- BeZn₂S₃ (space group No. 160): PBEsol computed E_g 2.78 eV
- Ag₂Sb (space group No. 15): HSE06 D(E) averaged from about 0.2 eV below to about 0.2 eV above E_F 0.374 states/eV per atom
- BaScPd₂Ga₂ (space group No. 164): SCAN+rVV10 D(E) averaged from about 0.2 eV below to about 0.2 eV above E_F 0.671 states/eV per atom
- SrH₂GeO₂BrCl (space group No. 8): r2SCAN (remark: without LO-TO splitting) highest optical phonon frequency at Γ 3695 cm^-1
- InAl2P2Sb (space group I-4m2), at 4 GPa: SCAN computed E_g 1.16 eV
- HfV₅ (space group No. 164): PBEsol lowest zone-centre optic mode frequency (negative when imaginary) 98.76 cm^-1
- In2AlGaP3As (space group Cm), +1% biaxial strain in the (010) plane: rVV10 computed E_g 0.67 eV
- ordered chalcopyrite zinc tin diphosphide, -1% (001) biaxial strain: LDA computed lowest direct band-gap energy E_dir 0.700 eV [experiment: unstrained ZnSnP2 (I-42d): band gap 1.45 eV (298 K)]
- Ba₂AuAs (space group No. 160): PBEsol speed of sound (shear waves, polycrystal) 1.439 km/s, Debye temperature derived from elastic moduli 144.8 K
- Ni3C (space group R-3c), +2% biaxial strain in the (10-10) plane, other dimensions held: r2SCAN lowest zone-centre optic mode frequency (negative when imaginary) 122.2 cm^-1
- Sr₂CdSi (space group No. 38): PET-OMAD-S (machine-learned potential) mean atomic volume 30.4 Å³ per atom
- La₂NiCu (space group No. 38): HSE06 mean atomic volume 24.6 Å³ per atom
- ordered Sn₀.₂₅Ge₀.₁₂₅Si₀.₆₂₅ (space group No. 156), -0.8% (0001) biaxial strain: r2SCAN mean atomic volume 23.6 Å³ per atom
- ordered In₀.₃₇₅Ga₀.₆₂₅Se₀.₆₂₅S₀.₃₇₅ (space group No. 156), +1.5% (0001) biaxial strain: LDA mean atomic volume 24.3 Å³ per atom
- Rh4As4SeS3 (space group Cm): PBEsol ΔE_f -0.65 eV atom⁻¹
- Sn₃S₄Se₂ (space group No. 12), uniaxially strained by -3% along [010]: r²SCAN+D3(BJ) ΔE vs. the undeformed cell 8.540 meV atom⁻¹, uniaxial normal stress (compression negative) -3.863 GPa